DFT results

rock-salt magnesium monosulfide in Fm-3m, cubic, under 15 GPa pressure
functional: GW (G₀W₀@PBE)
calculated energy gap: 4.65 eV

tetragonal ordered W0.25Mo0.75 in P4/mmm, tetragonal, at the lattice parameters of NbMo3
functional: DFT-PBEsol
basal-plane ρλ: 6.739 10⁻¹⁶ Ω m²
ρλ along the c-axis: 6.697 10⁻¹⁶ Ω m²

cadmium(II) telluride, (110) plane strained biaxially by -1.5%
functional: r2SCAN+D4
hole effective mass mh* harmonically averaged over directions: 0.227 m0
total energy per atom referenced to zero strain: 3.548 meV per atom
mean in-plane stress σ∥ (positive = tensile): -0.983 GPa
observed: unstrained CdTe (zincblende, F-43m): hole mass = 0.66 m_e

cristobalite-type boron arsenate
functional: PBE+D3(BJ)
formation energy per atom: -1.65 eV atom⁻¹

CdZnS2 in P-4m2
functional: RPBE
effective mass of electrons: 0.15 m0

rock-salt lead monoselenide
functional: GW (G₀W₀@PBE)
calculated min. direct gap: 0.605 eV
observed: smallest direct gap = 0.29 eV (rocksalt, 300 K)

delafossite AgInO2 in R-3m, +1% biaxial strain in the (0001) plane
functional: DFT-PBEsol
remark: doubtful: the gap is so narrow that the bands may be inverted
effective mass of electrons: 0.31 m0

beta-brass (CuZn) in Pm-3m, cubic
functional: rVV10
density of states N(E) averaged over approximately EF ± 0.2 eV: 0.254 states/eV per atom
average Fermi velocity: 12.89 10⁵ m/s
directionally averaged bare plasma frequency: 9.604 eV
bulk resistivity × MFP, directional mean: 7.260 10⁻¹⁶ Ω m²

rhombohedral YInN2 in R-3m, rhombohedral
functional: DFT-PBEsol
frequency of the lowest Γ-point optical mode (negative values denote imaginary frequencies): 81.75 cm⁻¹

antifluorite sodium monosulfide in Fm-3m, cubic
functional: GW (G₀W₀@PBE)
calculated energy gap: 4.22 eV

NbSiC2 in R3m
functional: PET-OMAD-S (machine-learned potential)
frequency of the lowest Γ-point optical mode (negative values denote imaginary frequencies): 139.9 cm⁻¹

rock-salt sodium fluoride in Fm-3m, cubic, -2% [110] uniaxial strain
functional: DFT-PBE
effective mass of electrons: 0.56 m0